rev-vdW-DF2 gives an ordered monolayer of the aminosilane C14H16F17NSi (O-H* + R-SiMe2(NMe2) → O-SiMe2R* + HNMe2, R = 1H,1H,2H,2H-perfluorodecyl) on hydroxylated rutile SnO2(110), with 4.7 terminal OH and 4.7 bridging OH per nm² (molecules packed at 3.11 per nm², 2 to a cell) (remark: this kind of calculation missed its lab check; sensitive to the slab's thickness) a SAM thickness (uncoated surface's top atom to molecules' top atom, H atoms excluded) of 13.3 Å.

rev-vdW-DF2 gives an ordered monolayer of the alkyne C20H38 (R-C≡CH → RCC* + ½ H2, R = octadecyl) on bare Pt(111) (5 molecules per nm², 1 per cell) (remark: this kind of calculation missed its lab check) a SAM thickness (uncoated surface's top atom to molecules' top atom, H atoms excluded) of 21.1 Å.

rev-vdW-DF2 predicts that an ordered monolayer of the thiol C12H26S (R-SH → RS* + H*, R = dodecyl, H* on a surface anion) on bare tetragonal SrTiO3(001), TiO2-ended (molecules packed at 3.3 per nm², 1 to a cell) (remark: this kind of calculation missed its lab check) has a SAM thickness (uncoated surface's top atom to molecules' top atom, H atoms excluded) of 11.8 Å.

rev-vdW-DF2 gives an ordered monolayer of the alkyne C20H38 (R-C≡CH → RCC* + ½ H2, R = octadecyl) on (111) face of bare nickel (molecules packed at 5.5 per nm², 2 to a cell) (remark: this kind of calculation missed its lab check) a SAM thickness (uncoated surface's top atom to molecules' top atom, H atoms excluded) of 23.1 Å.

rev-vdW-DF2 predicts that an ordered monolayer of the thiol C12H23F3S (R-SH → RS* + H*, R = 12,12,12-trifluorododecyl, H* on a surface anion) on bare monoclinic ZrO2(-111) (2.25 molecules per nm², 1 per cell) (remark: this kind of calculation missed its lab check) has a SAM thickness (uncoated surface's top atom to molecules' top atom, H atoms excluded) of 8.5 Å.

rev-vdW-DF2 predicts that an ordered monolayer of the phosphonic acid C8H19O3P (R-PO(OH)2 → RPO3H* + H*, R = octyl, H* on a surface anion) on clean RuO2(110) (molecules packed at 5.1 per nm², 2 to a cell) (remark: this kind of calculation missed its lab check; r2SCAN+rVV10's magnetism here may be an artefact; not every molecule is bonded to the surface; protons moved, so the layer isn't quite the equation's product; without spin, though the layer may be magnetic) has a SAM thickness (uncoated surface's top atom to molecules' top atom, H atoms excluded) of 12.0 Å.

rev-vdW-DF2 gives an ordered monolayer of the phosphonic acid C12H11O3P (R-PO(OH)2 → RPO3H* + H*, R = biphenyl-4-yl, H* on a surface anion) on clean AlN(10-10) (molecules packed at 4.32 per nm², 2 to a cell) (remark: this kind of calculation missed its lab check; protons moved, so the layer isn't quite the equation's product; the molecules pull a cation off the surface, and may etch it) a SAM thickness (uncoated surface's top atom to molecules' top atom, H atoms excluded) of 11.2 Å.

rev-vdW-DF2 predicts that an ordered monolayer of the thiol C12H26S (R-SH → RS* + ½ H2, R = dodecyl) on bare WC(0001), ending in W (5.47 molecules per nm², 2 per cell) (remark: this kind of calculation missed its lab check) has a SAM thickness (uncoated surface's top atom to molecules' top atom, H atoms excluded) of 15.6 Å.

rev-vdW-DF2 gives an ordered monolayer of the carboxylic acid C13H10O2 (R-COOH → RCOO* + H*, R = biphenyl-4-yl, H* on a surface anion) on clean GaN(10-10) (molecules packed at 2.43 per nm², 2 to a cell) (remark: this kind of calculation missed its lab check) a SAM thickness (uncoated surface's top atom to molecules' top atom, H atoms excluded) of 6.9 Å.

rev-vdW-DF2 gives an ordered monolayer of the amine C18H39N (R-NH2 → RNH2*, R = octadecyl) on clean RuAl(110) (molecules packed at 3.99 per nm², 1 to a cell) (remark: this kind of calculation missed its lab check; r2SCAN+rVV10's magnetism here may be an artefact) a SAM thickness (uncoated surface's top atom to molecules' top atom, H atoms excluded) of 17.5 Å.

rev-vdW-DF2 gives an ordered monolayer of the phosphonic acid C10H6F17O3P (R-PO(OH)2 → RPO3H* + ½ H2, R = 1H,1H,2H,2H-perfluorodecyl) on (110) face of bare copper (molecules packed at 3.19 per nm², 2 to a cell) (remark: this kind of calculation missed its lab check) a SAM thickness (uncoated surface's top atom to molecules' top atom, H atoms excluded) of 13.7 Å.

rev-vdW-DF2 gives an ordered monolayer of the thiol C11H22S (R-SH → RS* + ½ H2, R = undec-10-enyl) on (111) face of bare silver (molecules packed at 5.56 per nm², 2 to a cell) (remark: this kind of calculation missed its lab check; without the metal adatoms that real thiolates bind) a SAM thickness (uncoated surface's top atom to molecules' top atom, H atoms excluded) of 14.9 Å.